Calculated properties

1. La4BiAs2 (P21/m), Pb substituting for As, 1 in 8: DFT-HSE06 D(E) averaged from about 0.4 eV below to about 0.4 eV above E_F 0.607 states/eV per atom
2. Sr4PtAg (P4/mmm): DFT (LDA) D(E) averaged from about 0.4 eV below to about 0.4 eV above E_F 0.552 states/eV per atom
3. tetragonal BaMg2AgGa (I4mm), neutral Ag on the Ga site, simulation box of 25 atoms: DFT-r2SCAN D(E) averaged from about 0.4 eV below to about 0.4 eV above E_F 0.615 states/eV per atom
4. fcc cobalt, Be substitutional, on 1 of 27 sublattice sites: DFT-r2SCAN D(E) averaged from about 0.4 eV below to about 0.4 eV above E_F 0.733 states/eV per atom, spin polarization P close to the Fermi level -62.26 %, total spin magnetic moment of the cell 46.91 μ_B, largest on-site spin moment 1.892 μ_B
5. triclinic Hf3Ta2S2Se8 (P1), Br incorporated on the Se sublattice (site 1 of 8), on 1 of 16 sublattice sites: HSE06+D3(BJ) D(E) averaged from about 0.4 eV below to about 0.4 eV above E_F 0.144 states/eV per atom
6. cubic ScMnFe4 (F-43m), Al incorporated on the Fe sublattice, on 1 of 16 sublattice sites: BEEF-vdW D(E) averaged from about 0.4 eV below to about 0.4 eV above E_F 1.094 states/eV per atom, spin polarization P close to the Fermi level -18.42 %, total spin magnetic moment of the cell 41.83 μ_B, largest on-site spin moment 3.520 μ_B
7. hexagonal WRuB4 (P-6m2), Hf incorporated on the W sublattice, on 1 of 4 sublattice sites: DFT-r2SCAN D(E) averaged from about 0.4 eV below to about 0.4 eV above E_F 0.317 states/eV per atom
8. epsilon-dititanium nitride: DFT-r2SCAN D(E) averaged from about 0.4 eV below to about 0.4 eV above E_F 0.471 states/eV per atom
9. trigonal TaTi2C2Si (P-3m1), neutral B at an interstitial site, simulation box of 48 atoms: DFT-PBEsol D(E) averaged from about 0.4 eV below to about 0.4 eV above E_F 0.314 states/eV per atom
10. tetragonal Zr2InAl (I4/mmm), Fe incorporated on the Al sublattice, on 1 of 8 sublattice sites: DFT-r2SCAN D(E) averaged from about 0.4 eV below to about 0.4 eV above E_F 0.680 states/eV per atom, spin polarization P close to the Fermi level -2.41 %, largest on-site spin moment 2.991 μ_B
11. orthorhombic tungsten diphosphide (Cmc2_1), Bi incorporated on the W sublattice, on 1 of 12 sublattice sites: r2SCAN+SOC D(E) averaged from about 0.4 eV below to about 0.4 eV above E_F 0.232 states/eV per atom
12. monoclinic Sc3Zr (C2/m): OFR2 D(E) averaged from about 0.4 eV below to about 0.4 eV above E_F 1.578 states/eV per atom
13. hexagonal GaAl2C (P6_3/mmc), Si incorporated on the Ga sublattice, 12.5% Si doping: DFT-HSE06 D(E) averaged from about 0.4 eV below to about 0.4 eV above E_F 0.155 states/eV per atom
14. orthorhombic Hf3NiGe2 (Pnma): DFT-r2SCAN D(E) averaged from about 0.4 eV below to about 0.4 eV above E_F 0.531 states/eV per atom
15. CaCdO2 (P4/mmm): AM05 D(E) averaged from about 0.4 eV below to about 0.4 eV above E_F 0.079 states/eV per atom
16. CaMg14Zr (P4/mmm), neutral Zr-on-Mg antisite (site 4 of 5), 32-atom cell: DFT-r2SCAN D(E) averaged from about 0.4 eV below to about 0.4 eV above E_F 0.562 states/eV per atom
17. MgRu6As4 (P-6m2), neutral Mg-on-Ru antisite (4-fold site), 33-atom cell: TM D(E) averaged from about 0.4 eV below to about 0.4 eV above E_F 0.587 states/eV per atom
18. 1T-hafnium ditelluride, Sc incorporated on the Hf sublattice, on 1 of 9 sublattice sites: DFT (LDA) (remark: doubtful) D(E) averaged from about 0.4 eV below to about 0.4 eV above E_F 0.244 states/eV per atom
19. monoclinic Fe5Ga (C2/m): DFT-HSE06 D(E) averaged from about 0.4 eV below to about 0.4 eV above E_F 0.397 states/eV per atom, spin polarization P close to the Fermi level -40.73 %, largest on-site spin moment 3.088 μ_B
20. hexagonal pentatitanium trisilicide (P6_3/mcm), Na incorporated on the Ti sublattice (15-fold site), on 1 of 20 sublattice sites: BLYP D(E) averaged from about 0.4 eV below to about 0.4 eV above E_F 0.736 states/eV per atom
21. orthorhombic IrCo6Ni5 (Cmmm), neutral Ni on the Co site (next to 4 Co, 2 Ir and 6 Ni), simulation box of 36 atoms: N12 D(E) averaged from about 0.4 eV below to about 0.4 eV above E_F 1.310 states/eV per atom, spin polarization P close to the Fermi level -53.26 %, total spin magnetic moment of the cell 38.77 μ_B, largest on-site spin moment 1.627 μ_B
22. 3R-lithium titanium disulfide, neutral Li on the Ti site, simulation box of 52 atoms: DFT-HSE06 D(E) averaged from about 0.4 eV below to about 0.4 eV above E_F 0.333 states/eV per atom
23. monoclinic Ge2S2SeTe (Pm): DFT (LDA) D(E) averaged from about 0.4 eV below to about 0.4 eV above E_F 0.289 states/eV per atom
24. SnPtS2Te2 (Pm), neutral S interstitial, 24-atom cell: rVV10 D(E) averaged from about 0.4 eV below to about 0.4 eV above E_F 0.260 states/eV per atom
25. monoclinic TaNb4TiC3 (Cm), neutral vacancy on the Ta sublattice, simulation box of 36 atoms: DFT-PBEsol D(E) averaged from about 0.4 eV below to about 0.4 eV above E_F 0.533 states/eV per atom
26. hexagonal Ag2Sn (P-62m), neutral vacancy on the Ag sublattice (13-fold site), simulation box of 27 atoms: DFT (LDA) D(E) averaged from about 0.4 eV below to about 0.4 eV above E_F 0.322 states/eV per atom
27. orthorhombic SrCuO2, W incorporated on the Cu sublattice, on 1 of 8 sublattice sites: mBEEF D(E) averaged from about 0.4 eV below to about 0.4 eV above E_F 0.192 states/eV per atom
28. orthorhombic Au8Ag3In2 (Cmmm): DFT-HSE06 D(E) averaged from about 0.4 eV below to about 0.4 eV above E_F 0.269 states/eV per atom
29. orthorhombic Ba3In2Ge2 (Immm): SOGGA D(E) averaged from about 0.4 eV below to about 0.4 eV above E_F 0.508 states/eV per atom
30. tetragonal Rh2ZnIn2 (P4/mbm): rev-vdW-DF2 D(E) averaged from about 0.4 eV below to about 0.4 eV above E_F 0.417 states/eV per atom
31. Sr3AlO (Pm-3m): mBEEF D(E) averaged from about 0.4 eV below to about 0.4 eV above E_F 0.656 states/eV per atom
32. hexagonal Ti6Ga2C (P-62m), Zr incorporated on the Ti sublattice (14-fold site), on 1 of 18 sublattice sites: HSE12s D(E) averaged from about 0.4 eV below to about 0.4 eV above E_F 0.499 states/eV per atom